{"compound": "N substituting for O, with H added, near the a-SiO2/a-InGaZnO4 interface", "system": "6.3 Å into the a-InGaZnO4 from interface 2", "method": "HISS", "remark": "one site in one model; includes a wider rearrangement of the stack; an unsure charge correction; not checked against measurements", "hydrogen binding energy (positive when bound, relative to the free atom) for a charge-conserving reaction at q = +2 [eV]": 3.94}
{"compound": "near-interface H-decorated O_C defect in the polar-face SiO2/4H-SiC stack", "system": "in the 4H-SiC, 4.2 Å away from interface 1 with SiO2, Si face (0001)", "method": "HSE06", "remark": "one site in one model; not checked against measurements", "hydrogen binding energy (positive when bound, relative to the free atom) for a charge-conserving reaction at q = +2 [eV]": -0.45, "hydrogen binding energy (positive when bound, relative to the free atom) for a charge-conserving reaction at q = +1 [eV]": 2.38, "hydrogen binding energy (positive when bound, relative to the free atom) for a charge-conserving reaction at q = 0 [eV]": 1.83, "E_b(H) (free-atom reference, E_F = E_V of 4H-SiC, positive if bound) [eV]": 0.92, "binding energy relative to an isolated H atom with the Fermi level at midgap of 4H-SiC (positive = bound) [eV]": 2.16, "E_b vs. free H atom (E_F = E_c of 4H-SiC, > 0 if bound) [eV]": 2.03}